DFT results

crystal; space group; system; theory; result
K2CeCu2Se4; C2/m, monoclinic; -; r2SCAN+rVV10 shifted to the HSE06 gap; "refractive index at long wavelengths 2.67; electronic permittivity 7.12; refractive index at 589 nm 3.16; birefringence at long wavelengths 0.545; birefringence at 589 nm 1.286; onset of direct absorption at 1 per μm 1.29 eV"
HgSbAs; R3m; 121Sb Mössbauer spectrum; r2SCAN+rVV10; "isomer shift against InSb (Sb) -2.82 mm/s; quadrupole coupling (Sb) 4.76 mm/s; field gradient Vzz (Sb) -10.9 ×10²¹ V/m²; field gradient's asymmetry (Sb) 0.00"
YB; R-3m, rhombohedral; -; r2SCAN+rVV10; "electrons per atom (filled shells, Y 4d) 2.0; band centre from the Fermi level (filled shells, Y 4d) -1.73 eV; electrons per atom (filled shells, B 2p) 2.4; band centre from the Fermi level (filled shells, B 2p) -3.30 eV"
Sc5Sn3S; P63/mcm, hexagonal; -; r2SCAN; volume 22 Å³ per atom
Ca2AgIrO6; P1, triclinic; -; r2SCAN; volume 13 Å³ per atom
HgCdS2; Pmn21; -; r2SCAN+rVV10; "elastic constant (C11) 83.1 GPa; elastic constant (C12) 55.2 GPa; elastic constant (C13) 48.2 GPa; elastic constant (C22) 81.4 GPa; elastic constant (C23) 47.2 GPa; elastic constant (C33) 93.8 GPa"
Ba4Rh3ZrO12; R-3m; -; r2SCAN; "shear modulus 49.5 GPa; Young's modulus 132 GPa; Poisson ratio 0.33; density 6.79 g/cm³; hydrostatic bulk modulus 129 GPa; universal anisotropy index 0.78"
CuMnPtS4; Imma, orthorhombic; -; r2SCAN; magnetic moment 0.0 μB per atom
Sr3MgGa; Cmcm; -; r2SCAN; "absorption of a small sphere in water (400 to 700 nm) 39 μm²/μm³; absorption of a small sphere in water (700 to 1350 nm) 6.6 μm²/μm³"
C3H11MnNO8P2; P-1, triclinic; -; r2SCAN+U+rVV10; "mean Bader basin volume (N) 12.2 Å³; mean Bader basin volume (H) 3.3 Å³; mean Bader basin volume (Mn) 10.3 Å³; mean Bader basin volume (C) 8.0 Å³; mean Bader basin volume (P) 3.5 Å³; mean Bader basin volume (O) 16.3 Å³"
Eu4Cl9; C2/c, monoclinic; -; r2SCAN+rVV10; formation energy -2.8 eV per atom
CsMgAlF6; Imma, orthorhombic; -; r2SCAN shifted to the HSE06 gap; "onset of direct absorption at 1 per μm 9.59 eV; calculated onset above band gap 0.25 eV; onset of direct absorption at 10 per μm 10.59 eV; direct absorption at 589 nm 0.00 per μm; efficiency of an ideal solar cell 0.5 μm thick by direct absorption 0.0 %"
indium sulphide (In2S3); Fddd, orthorhombic; -; r2SCAN; "electron mass (along a) 0.43 m_e; electron mass (along b) 0.47 m_e; electron mass (along c) 3.1 m_e"
ScMg3Ni4; P4/mmm, tetragonal; -; r2SCAN; "magnetisation 0.075 T; spin polarisation at Fermi level 8 %"
Ca3MgZn8; R3m, rhombohedral; -; r2SCAN; "elastic constant (C11) 103 GPa; elastic constant (C12) 37.3 GPa; elastic constant (C13) 30.1 GPa; elastic constant (C33) 112 GPa; elastic constant (C44) 27.5 GPa; elastic constant (C14) -9.2 GPa"
HfZr2IrCu2Al3; Amm2; -; r2SCAN; "quadrupole coupling size (Zr) 20.6 MHz; highest NQR line (Zr) 6.17 MHz; field gradient Vzz (Cu) -2.54 ×10²¹ V/m²; field gradient's asymmetry (Cu) 0.35; quadrupole coupling size (Cu) 13.5 MHz; highest NQR line (Cu) 6.88 MHz"